Computed values

PdCs2Te2 [Pmmn, No. 59] by DD-r2SCANH with spin-orbit coupling -> minimum direct energy gap less the fundamental gap with the dielectric-dependent hybrid DD-r²SCANH 0.82 eV
Y3ZrO6 [R-3] by HSE -> theoretical direct band gap 1.08 eV
BaCu4Si [P-6m2] by r²SCAN -> shear modulus 32 GPa, E 85 GPa
AlBeZnLiS4 [I-4, No. 82] by r2SCAN, averaged at 300 K, over all directions -> average effective mass of holes 1.07 m₀
Mg3WN4 [I-43m], interstitial Cu by a hydrogen-like model (on r2SCAN's band mass) (remark: a hydrogen-like estimate) -> donor level below the CBM 0.01 eV
Au4GeAs7 [P1, No. 1] by r²SCAN -> formation energy per atom 0.01 eV per atom
MgTeO3 [Pnma] by r2SCAN+U -> formation energy per atom -1.94 eV per atom
MgSi2O5(110) surface [Pbcn, No. 60] by r²SCAN -> surface energy σ 1.19 J/m2
BaCo2F6 [Fm-3m], (311) surface by r²SCAN -> surface energy σ 0.60 J/m2
CaY2HfSe6 [C2/m] by an optimally tuned hybrid (PBE-based, with a spin-orbit correction) -> theoretical smallest vertical gap minus fundamental gap at the optimally tuned hybrid level 0.63 eV
ferroelectric LiTaO3 [R3c], (11-20) surface by r²SCAN (remark: perhaps lowered by a distortion) -> surface energy σ 1.44 J/m2
orthorhombic Mn2B(013) surface by RPBE -> E_ad of N using RPBE -1.15 eV
TeSeO4 [P2_1, No. 4] by optB88-vdW -> net magnetization 0.00 μ_B/atom
Co7Ge2(010) surface [P2_1/m, No. 11] by r²SCAN -> ΔE_F* (r2SCAN) -0.65 eV
Ga2Co3Fe [P4/mmm, No. 123] by r²SCAN -> volume per atom 11.6 Å3/atom
FeTbSi2(001) surface [P2_1/m, No. 11] by r²SCAN -> surface energy σ 1.60 J/m2